Calculated properties

Q: What does PET-OMat-S (machine-learned potential) give for $\mathrm{V_{Sn}}^{0}$ in Zr$_{2}$SnSiTe$_{2}$ (#115) (24-site supercell, all Δμ = 0 relative to the elemental phases)?
A: The E$_{form}$ is 1.79 eV.

Task: estimate the DFT-r2SCAN result for a neutral Ni vacancy (next to 4 Au, 4 In and 3 Ni) in Ni2AuIn2 (P3m1) (30-atom cell, from the pure elements).
Answer: E$_{form}$ 0.43 eV

Task: estimate the WC result for $\mathrm{V_{Cs}}^{0}$ in Cs$_{2}$AgAs (#63) (32-site supercell, all Δμ = 0 relative to the elemental phases) (remark: doubtful: it includes the strain energy of another functional's geometry).
Answer: E$_{form}$ 1.66 eV

Q: What does DFT-HSE06 give for $\mathrm{Hg_{Te}}^{0}$ (site 4 of 5) in Hg$_{7}$Se$_{2}$Te$_{5}$ (#8) (42-site supercell, all Δμ = 0 relative to the elemental phases) (remark: doubtful: it includes the strain energy of another functional's geometry)?
A: The E$_{form}$ is 2.06 eV.

Q: What does r2SCAN+SOC give for $\mathrm{V_{Rh}}^{0}$ (13-fold site) in Rh$_{3}$Al (#127) (Al-rich environment, 32 atoms per supercell) (remark: doubtful: it includes the strain energy of another functional's geometry)?
A: The E$_{form}$ is 1.34 eV.

Task: estimate the DFT-PBEsol result for $\mathrm{N_{i}}^{0}$ in Ta$_{2}$Nb$_{2}$VN$_{5}$ (#187) (40-site supercell, all Δμ = 0 relative to the elemental phases).
Answer: E$_{form}$ 3.92 eV

Q: What does MS1 give for $\mathrm{V_{Nb}}^{0}$ in NbW$_{3}$ (#225) (W-rich environment, 32 atoms per supercell) (remark: doubtful: it includes the strain energy of another functional's geometry)?
A: The E$_{form}$ is 4.46 eV.

Q: What does r2SCAN+rVV10 give for a neutral Mg vacancy (5-fold site) in Mg3MnN3 (Cmcm) (28-atom cell, from the pure elements)?
A: The E$_{form}$ is 3.42 eV.